compound; method; remark; result
single O atom adsorbed on a free-standing 2H-WS2 monolayer at +2% biaxial strain; DFT-HSE06; not checked against measurements; defect formation energy in the neutral charge state, with the chemical potential set by O2 gas -0.24 eV
substitutional N on the S site in freestanding 2H-MoS2 monolayer; rev-vdW-DF2; not checked against measurements; neutral formation energy from N2 gas and α-S 1.83 eV
substitutional Br on the Se site in freestanding 2H-WSe2 monolayer; rev-vdW-DF2; not checked against measurements; formation energy in the 0 charge state from solid Br and solid Se 1.80 eV